DFT results

At the PBE level, CuInGeS4 (I-4) (+1.2% biaxial strain in the (001) plane) shows a m$_e$* of 0.20 mₑ.
According to PBE, MnSnS2 (C2/m) (remark: doubtful: the gap is so narrow that the bands may be inverted) has a m$_e$* of 0.35 mₑ.
According to PBE+D3(BJ), AlGa$_2$N$_3$ (P$\bar{6}$m2) has a m$_e$* of 0.22 mₑ.
At the PBEsol level, Mg4ZnSe5 (C2/m) shows a m$_e$* of 0.27 mₑ.
At the r²SCAN level, BaPbSn$_2$O$_6$ (Cm) shows a m$_e$* of 0.25 mₑ.
At the r²SCAN level, ordered In$_{0.5}$Ga$_{0.5}$AlO$_3$ (Cm) shows a m$_e$* of 0.32 mₑ.
According to PBEsol, Ba$_3$HfTi$_2$O$_9$ (Cmm2) has a m$_e$* of 0.64 mₑ.
According to mBJ, SnGeSeTe (Pmc21) has a m$_e$* of 0.26 mₑ.